Calculated properties

- the aqueous cleavage of the Hf-O bond of Hf(OH)3-OAl(OH)2(H2O) (a cluster model of doped or mixed HfO2) by HF, 3 further explicit waters, etchant at 1 mol/L, a path on which the metal first binds the new group: LC-ωPBE-D3(BJ)/SMD//B3LYP-D4 (remark: this method missed its lab check; the change with temperature is unreliable; the metal has fewer neighbors than in many solids, so may react far more easily than its film; the metal may hold too few waters; ωB97M-V's barriers on metals are below measured ones; forms with a further bridge, which can be much lower, were left out) per-bond log10 TST rate (rate in s⁻¹) for 1 M etchant at T = 80 °C 4.6
- interstitial hydrogen in amorphous indium gallium zinc oxide (In:Ga:Zn = 1:4:1), mean over samples: DD-PBE0 + transition-state theory with r²SCAN prefactors (remark: a learned potential made the glass; the activation energy is too high, to judge by measurements) log10 D (cm²/s) at 100 °C, EF at the CBM, with trapping in charge state -1 -25.8, log10 D (cm²/s) at 200 °C, EF at the CBM, with trapping in charge state -1 -20.5, log10 D (cm²/s) at 300 °C, EF at the CBM, with trapping in charge state -1 -17.1, log10 D (cm²/s) at 400 °C, EF at the CBM, with trapping in charge state -1 -14.6